Computed values

crystal & symmetry & theory & minimum optical phonon frequency ω_min at the Γ point (imaginary modes negative) [cm^-1] \\
\hline
IrPtSn4 & P4/mmm & PET-MAD-S 1.6 (machine-learned potential) & 80.20 \\